Calculated properties

| Crystal | Space group | Case | Theory | Remark | Result |
|---|---|---|---|---|---|
| ferroelectric strontium bismuth tantalate | - | Ir_Ta | r²SCAN with HSE06 band edges | spin-orbit coupling matters here, and is left out; less sure for a partly filled d or f shell; the host's gap is unsure | transition level above valence band (+1/0) 1.43 eV; transition level below conduction band (+1/0) 2.34 eV; transition level above valence band (0/-1) 2.13 eV; transition level below conduction band (0/-1) 1.64 eV; transition level above valence band (-1/-2) 2.38 eV; transition level below conduction band (-1/-2) 1.38 eV |
| zinc-blende gallium arsenide | No. 216 | nearest-neighbor Ga_As–As_Ga pair, charge +1, spin 1/2, about Cs symmetry, nucleus: Ga with 3 As at 2.43 to 2.48 Å and 1 Ga at 2.49 Å, 2.49 Å from the atom with the most spin, mean of 2 alike | PBEsol on HSE06 geometries | probably depends on the cell's size; sensitive to the k-mesh | net spin on the atom (in its Voronoi cell) 0.087 electrons |
| Nb on Ta's site in amorphous Cu50Ta50 | - | mean over sites | RPBE on r²SCAN geometries | not checked against measurements; a learned potential made the glass; only 2 sites gave a value; sites were chosen for an easy hop of the host's atom | binding energy to a neighbouring Ta vacancy (positive if they attract) 0.00 eV; barrier to hop into a neighbouring Ta vacancy 0.34 eV |
| ferroelectric orthorhombic hafnium oxide | - | W_Hf, charge -3, spin 1/2, about C1 symmetry, nucleus: O with 1 W at 2.03 Å and 3 Hf at 2.04 to 2.86 Å, 2.03 Å from the atom with the most spin | DD-PBE0 on HSE06 geometries | the electron may be partly the host's own | isotropic ¹⁷O hyperfine coupling a 1.10 MHz; axial ¹⁷O hyperfine coupling b (A∥ = a + 2b) -6.87 MHz; net spin on the atom (in its Voronoi cell) 0.055 electrons |